Simulation summary

crystal & symmetry & system & functional & result \\
\hline
tetragonal PdTiZr$_{2}$N & P4/mmm & - & DFT (r2SCAN) & paramagnetic Curie–Weiss temperature 68 K \\
monoclinic Pt$_{8}$Fe$_{2}$Nb & C2/m & - & r²SCAN+SOC & Nb orbital magnetic moment (spin quantization axis along b) -0.029 Bohr magnetons; Fe orbital magnetic moment (spin quantization axis along b) 0.068 Bohr magnetons; local orbital moment on Nb with [0.92 0 1] as the spin quantisation axis 0.002 Bohr magnetons; local orbital moment on Fe with [0.92 0 1] as the spin quantisation axis 0.069 Bohr magnetons \\
monoclinic CaS$_{2}$C$_{2}$N$_{2}$ & C2/c & 300 K & DFT (r2SCAN) & frequency below which phonons contribute 50% of κ$_{L}$ 60 cm-1 \\
(Fe$_{x}$Ga$_{1-x}$)$_{2}$O$_{3}$ (x = 0.75) & R$\bar{3}$c & chemically disordered alloy & r²SCAN+U & net spin magnetization 0.00 μ_B/atom \\
Ba2PtGa7 & P-4m2 & - & DFT (r2SCAN) & electric field gradient V$_{zz}$ at Pt 4.26 ×10²¹ V/m²; EFG asymmetry (Pt) 0.00 \\
tetragonal SnIrBaGe & P4/nmm & 193Ir Mössbauer spectrum & DFT (r2SCAN) & Mössbauer quadrupole splitting of iridium 2.08 mm/s; electric field gradient V$_{zz}$ at Ir 13.5 ×10²¹ V/m²; EFG asymmetry (Ir) 0.00 \\
monoclinic AsTeSe$_{3}$ & P2$_{1}$/m & mobile electrons & HSE06+SOC & Seebeck coefficient S at T = 900 K and doping concentration 1e+18 cm⁻³ 6 uV/K; Seebeck coefficient S at T = 900 K and doping concentration 1e+19 cm⁻³ 6 uV/K \\
rhombohedral Co$_{8}$Zr$_{3}$Y & R3m & - & r²SCAN+SOC & m$_{L}$(Y) with spins along the c direction -0.014 Bohr magnetons; orbital moment of Y for a-axis magnetisation -0.013 Bohr magnetons \\